Within LDA, tetragonal Sr2Ca2Bi2S (100) (I4/mmm, tetragonal) (12.9 Å film) (remark: doubtful: it includes the strain energy of another functional's geometry) is found to have a surface energy of 0.67 J/m2. tetragonal Zr2TiPd4Sb4 (I-42m, tetragonal) was studied in M06-SX (remark: doubtful: it includes the strain energy of another functional's geometry), where its energy of mixing from Zr3Pd4Sb4 and Ti3Pd4Sb4 in the I-42m structure equals 7.730 meV/atom. Within vdW-DF3-opt1, a neutral La interstitial in LaTa6Sn6 (P6/mmm) (26-atom cell) is found to have a density of states within about 0.4 eV of the Fermi level of 0.466 states/eV per atom. Within PBEsol, tetragonal Lu2NbVO8 (I-4m2, tetragonal) is found to have a volume of 13.3 Å³/atom.